Simulation summary

With DFT (r2SCAN), we obtain for LaPtSb (space group P63/mmc, hexagonal) a relative total energy ΔE of the half-Heusler structure of 35 meV atom⁻¹. With DFT (r2SCAN), we obtain for LiPtSn (space group P63/mmc, hexagonal) a relative total energy ΔE of the half-Heusler structure of 81 meV atom⁻¹. Calculations on RbNaO (space group P4/nmm, tetragonal) with DFT (r2SCAN) yield a relative total energy ΔE of the half-Heusler structure of 179 meV atom⁻¹. Calculations on NaSrP (space group P4/nmm, tetragonal) (type: half-Heusler) with BEEF-vdW yield a relative total energy ΔE of the half-Heusler structure of -19 meV atom⁻¹. Calculations on NaRaP (space group P63/mmc, hexagonal) with DFT (r2SCAN) yield a relative total energy ΔE of the half-Heusler structure of 22 meV atom⁻¹. Calculations on NaZnP (space group P63/mmc, hexagonal) with DFT (r2SCAN) yield a relative total energy ΔE of the half-Heusler structure of 192 meV atom⁻¹. Calculations on LaPtP (space group P63/mmc, hexagonal) with DFT (r2SCAN) yield a relative total energy ΔE of the half-Heusler structure of 466 meV atom⁻¹.